{"compound": "O vacancy near the amorphous Al2O3/β-Ga2O3(-201) interface", "system": "depth in a-Al2O3 = 0.7 Å, relative to interface 2", "method": "DFT-HSE06", "remark": "one site in one model; a lower structure may be missing; this method missed its lab check", "transition level above valence band of β-Ga2O3 (+2/0) [eV]": 3.77}
{"compound": "the gas-phase dissociative electron attachment e⁻ + CrF5 → CrF4⁻ + F", "method": "CCSD(T)//ωB97X-D3(BJ)", "remark": "not checked against measurements; a large triples correction", "thermochemical threshold energy at 0 K [eV]": -2.08}
{"compound": "adsorbate-free β-Ga2O3(010)", "system": "surface Ga atom (bonded to 3 O, and to F of the adsorbate; 0.3 Å below the adsorbate-free surface's top heavy atom; one of 2 alike) beside reacted SiF4 (split into F3Si (on Ga and O) and F (on Ga)), coverage 0.73 × 10¹⁴ cm⁻²", "method": "HSE06 ΔSCF on r2SCAN+rVV10 geometries", "remark": "its lab check passed, but had no case like this; the surface is metastable, as it has a lower form; its calibration, in a metal, may not carry over; other products may be lower", "core-level Ga 2p3/2 binding energy (from the vacuum level of the adsorbate-free surface, calibrated to one measured line) [eV]": 1123.71}
{"compound": "initially bare amorphous HfO2 surface with O replaced by 2 F (7.5 per nm²)", "system": "recoil ejection of HfF5 from the surface, HfF5 kicked as a unit along the outward surface normal, shared ligands included, bound by 2 Hf-F and 4 F-Hf bonds, Hf 1.82 Å below the topmost atom, 1.19 nm² supercell, T = 0 K", "method": "DFT-r2SCAN", "remark": "not checked against measurements; a learned potential made the glass", "frozen-atom removal energy (to take neutral HfF5 far away with every atom frozen) [eV]": 14.51}
{"compound": "tetragonal germania", "system": "Pd atom occupying a Ge lattice site (PdGe), q = -1, S = 1/2, ~C_2h", "method": "DD-PBE0 on HSE06 geometries", "net spin on all the Ge atoms [electrons]": 0.02, "net spin on all the O atoms [electrons]": 0.31, "net spin on all the Pd atoms [electrons]": 0.67}
{"compound": "ScAl7N8", "space_group": "Cm", "system": "Ca on Al's site, an ordered alloy, on the 2a site with 4 N neighbours at a mean 1.91 Å", "method": "DD-RSH-CAM", "remark": "this method missed its lab check", "transition level above valence band (0/-1) [eV]": 1.65, "transition level below conduction band (0/-1) [eV]": 4.36}
{"compound": "a-InGaO (In:Ga = 1:2)", "system": "O atom (bonded to 3 Ga; to 1 In and 3 Ga without the defect; 3.42 Å from the defect) at an O vacancy (charge +2; the missing O was bonded to 3 In and 1 Ga; nearest metals Ga at 2.3 Å, In at 2.3 Å, In at 2.4 Å, In at 2.7 Å and Ga at 2.9 Å)", "method": "LAK on r2SCAN geometries", "remark": "such values missed their lab check; a learned potential made the glass", "quadrupole coupling C_Q of ¹⁷O [MHz]": 3.84}
{"compound": "interfacial Ge dangling bond (Si₂Ge back-bonds) at SiO2 on unstrained Si0.5Ge0.5(001)", "system": "1.4 Å into the Si0.5Ge0.5 from interface 1, total charge 0, reaction: Ge-Cl + H2O → Ge-OH + HCl", "method": "DFT-HSE06", "remark": "one path at one site in one model; more than one step, with one saddle converged; not checked against measurements", "forward barrier [eV]": 0.85}
{"compound": "CoCl2 on Co/Si-terminated CoSi(100) in the presence of preadsorbed hydrogen (15.4 × 10¹⁴ atoms/cm²)", "system": "surface cell area 1.17 nm²", "method": "rev-vdW-DF2", "net Bader charge on the adsorbate [e]": -0.79, "work function change on adsorption [eV]": 0.80, "highest harmonic wavenumber of the adsorbate [cm-1]": 375}
{"compound": "gaseous Mg(OH)(dmap)", "system": "name: (1-dimethylamino-2-propoxo)(hydroxo)magnesium", "method": "ωB97X-D3(BJ)", "shortest Mg-O distance (center to ligand) [Å]": 1.807, "longest Mg-O distance (center to ligand) [Å]": 1.861, "Mg-N distance [Å]": 2.139, "smallest N-Mg-O angle [degrees]": 87, "largest N-Mg-O angle [degrees]": 113, "O-Mg-O angle [degrees]": 160}
{"compound": "bare Cu2O(111)", "system": "reaction TiCl4 → TiCl3* + Cl* (dissociative adsorption), 1.24 nm² cell", "method": "rev-vdW-DF2//r2SCAN+rVV10", "remark": "not checked against measurements; other bonds change too", "reaction energy (from the separated reactants to the product) [eV]": -2.40}
{"compound": "θ-TaN(0001), with a full layer of NH in the places of the next N", "system": "Ta atom (in Cl3H2NTa; bonded to N and 3 Cl, and to N of the surface) of the adsorbed product of the step N-TaCl4* + NH2 → N-TaCl3(NH2)* + Cl (earlier: TaCl5 binds at N-H and loses Cl as HCl), coverage 1.12 × 10¹⁴ cm⁻²", "method": "r2SCAN ΔSCF on r2SCAN+rVV10 geometries", "remark": "not checked against measurements; an idealized termination; the slab is probably too thin, so it may be 0.4 eV off; the product may have lower forms; less sure for a transition metal in a compound", "core-level Ta 4f7/2 binding-energy shift (relative to Ta bonded to 5 Cl in gaseous TaCl5, after adding the adsorbate-free surface's work function) [eV]": -6.19, "initial-state part of the Ta 4f7/2 shift (relative to Ta bonded to 5 Cl in gaseous TaCl5, after adding the adsorbate-free surface's work function) [eV]": -3.23, "final-state (screening) part of the Ta 4f7/2 shift (relative to Ta bonded to 5 Cl in gaseous TaCl5, after adding the adsorbate-free surface's work function) [eV]": -2.96}
{"compound": "H-capped Ge(111) surface, one H per top-layer Ge atom", "system": "reaction Ge-H* + Si2Cl6 → Ge-Si(SiCl3)Cl2* + HCl (ligand exchange on a hydrogen-ended surface; SiCl3 = trichlorosilyl), 1.25 nm² surface cell", "method": "transition-state theory on r2SCAN+rVV10", "remark": "not checked against measurements", "log10 of the rate constant of crossing the barrier in s⁻¹ (from the adsorbed state, 300 °C)": -4.8, "log10 of the rate constant of crossing the barrier in s⁻¹ (from the adsorbed state, 400 °C)": -2.2}
{"compound": "gas-phase dissociation Fe(iPr-amd)2⁻ → Fe(iPr-amd)⁻ + iPr-amd", "system": "iPr-amd: N,N'-diisopropylacetamidinato", "method": "ωB97M-V//ωB97X-D3(BJ)", "remark": "not checked against measurements; more diffuse functions might bind the anion more; the ion is at best metastable", "dissociation energy at 0 K [eV]": 3.58}
{"compound": "4H-SiC", "space_group": "P63mc", "system": "O on C's site next to interstitial H, on the quasi-cubic site of C, net spin 0 μB at charge +1 and 1 μB at charge 0, in a metastable form at charge +1", "method": "DFT-r2SCAN", "mass-weighted displacement ΔQ between the charge states (+1/0) [amu^½ Å]": 1.21, "largest displacement of an atom between the charge states (+1/0) [Å]": 0.25}
{"compound": "amorphous In-Ga-Zn-O (In:Ga:Zn = 3:2:1)", "system": "O atom (neighbours In at 2.01 Å (which has 5 O), In at 2.11 Å (5 O), In at 2.19 Å (5 O); 2.63 Å from the defect) at an O vacancy (charge +2; the missing O was bonded to 3 In and 1 Ga; nearest metals In at 2.3 Å, In at 2.4 Å, Ga at 2.4 Å, In at 2.5 Å and Ga at 3.7 Å)", "method": "DFT-r2SCAN", "remark": "not checked against measurements; a learned potential made the glass; without the cell's charged background, about 0.2 eV higher per unit of positive charge; with the core hole its sign may differ", "initial-state O 1s binding-energy shift (relative to its element's mean in the defect-free film) [eV]": 0.52, "initial-state O 1s binding-energy shift (relative to the same atom without the defect) [eV]": 0.59}